We ran PBEsol on CaZrC₄ [P1̄, triclinic] and found that its lattice constant a is 3.512 Å, its lattice constant b is 3.902 Å, its lattice constant c is 6.415 Å, its density is 3.921 g/cm³ and its mean distance to the nearest neighbour is 1.659 Å. When AlGaMgO4 [R3m] (+1.2% biaxial strain in the (11-20) plane) is calculated with PBEsol, the lattice constant a is 3.165 Å, the lattice constant c is 25.62 Å, the density is 4.198 g/cm³, the mean distance to the nearest neighbour is 1.932 Å, the shortest distance from O to its first shell of neighbours is 1.816 Å and the longest distance from O to its first shell of neighbours is 2.085 Å.